First-principles data

Task: estimate the PET-OMat-S (machine-learned potential) result for the (11-20) face of rhombohedral Al2 N1 P1 (space group R3m) (slab thickness = 3.4 Å).
Answer: surface energy 0.40 J/m²